## fluorine-terminated m-HfO₂(1̄11) with a F surface density of 18.3 nm⁻², reaction Hf* + F* + SiI4(g) → HfI* + SiFI3(g) at a top Hf atom (originally bonded to already come out onto the surface, 6.3 Å from its site, and has 6 F), 1.31 nm² cell of a rebuilt version of the surface
ωB97M-V//r²SCAN+rVV10 results
remark: not checked against measurements; the surface has many rebuilt forms, and lower ones may exist; the surface is metastable, as it has a lower form
reaction energy ΔE for taking up the ligand: -0.21 eV

## ZnF₂(110) surface, reaction Zn(CO)* + CO(g) → Zn(CO)2* at a top Zn atom (originally bonded to 5 F), surface area of 1.65 nm² per cell
ωB97M-V//r²SCAN+rVV10 results
remark: not checked against measurements; a state may be metastable
reaction energy ΔE for taking up the ligand: 1.01 eV

## bare β-Ga2O3(010), reaction Ga(acnac)2* + Hacnac(g) → Ga(acnac)3* + H* (on O) (acnac = 4-iminopent-2-en-2-olate) at a top Ga atom (originally bonded to 3 O), 1.37 nm² cell
rev-vdW-DF2//r²SCAN+rVV10 results
remark: not checked against measurements; a state may be metastable; crowded by its periodic images; the surface is metastable, as it has a lower form
reaction energy ΔE for taking up the ligand: -0.81 eV

## fluorine-passivated α-Al₂O₃(0001) with 15.3 fluorine atoms per nm², reaction AlBr2* + F* + HBr(g) → AlBr3* + HF(g) at a top Al atom (originally bonded to 3 O and 3 F), surface area of 1.37 nm² per cell
HSE06-D3(BJ)//r²SCAN+rVV10 results
remark: not checked against measurements; a state may be metastable
reaction energy ΔE for taking up the ligand: 1.13 eV

## fluorinated rutile SnO₂ (110) facet with 9.3 × 10¹⁴ F atoms/cm², reaction SnCl2* + F* + SiCl4(g) → SnCl3* + SiFCl3(g) at a top Sn atom (originally bonded to 5 O and 1 F), surface area of 1.29 nm² per cell
ωB97M-V//r²SCAN+rVV10 results
remark: not checked against measurements; a state may be metastable; sensitive to the slab's thickness
reaction energy ΔE for taking up the ligand: -0.61 eV

## AlF₃/α-AlF₃(011̄2) with one AlF₃ unit added, reaction Al* + F* + HBr(g) → AlBr* + HF(g) at the added Al atom (originally bonded to 5 F), surface area of 1.92 nm² per cell
HSE06-D3(BJ)//r²SCAN+rVV10 results
remark: not checked against measurements
reaction energy ΔE for taking up the ligand: 0.23 eV

## β-ZrF4(-111), reaction Zr* + PMe3(g) → Zr(PMe3)* at a top Zr atom (originally bonded to 6 F), 1.80 nm² cell
RPBE//r²SCAN+rVV10 results
remark: not checked against measurements; a state may be metastable
reaction energy ΔE for taking up the ligand: -0.23 eV

## a-HfF₄, reaction Hf* + NH3(g) → Hf(NH3)* at a top Hf atom (originally bonded to 6 F), surface area of 1.39 nm² per cell
rev-vdW-DF2//r²SCAN+rVV10 results
remark: not checked against measurements; one site of one small amorphous model
reaction energy ΔE for taking up the ligand: -1.54 eV

## (100)-oriented β-ZrF₄ surface, reaction ZrBr* + F* + SiBr4(g) → ZrBr2* + SiFBr3(g) at a top Zr atom (originally bonded to 6 F), surface area of 1.54 nm² per cell
HSE06-D3(BJ)//r²SCAN+rVV10 results
remark: not checked against measurements; a state may be metastable
reaction energy ΔE for taking up the ligand: -0.18 eV

## NiCl₂(101̄4) surface, reaction Ni(CNCH3)* + CNCH3(g) → Ni(CNCH3)2* at a top Ni atom (originally bonded to 5 Cl), surface area of 1.44 nm² per cell
RPBE//r²SCAN+rVV10 results
remark: not checked against measurements
reaction energy ΔE for taking up the ligand: 0.01 eV

## MgF₂(110) surface, reaction Mg* + F* + SiH4(g) → MgH* + SiH3F(g) at a top Mg atom (originally bonded to 5 F), surface area of 1.58 nm² per cell
rev-vdW-DF2//r²SCAN+rVV10 results
remark: not checked against measurements; a state may be metastable
reaction energy ΔE for taking up the ligand: 1.32 eV

## fluorinated anatase TiO2(101), with 10.3 F per nm², reaction TiCl* + F* + HCl(g) → TiCl2* + HF(g) at a top Ti atom (originally bonded to 4 O and 2 F), 1.16 nm² cell
HSE06-D3(BJ)//r²SCAN+rVV10 results
remark: not checked against measurements; a state may be metastable
reaction energy ΔE for taking up the ligand: 0.21 eV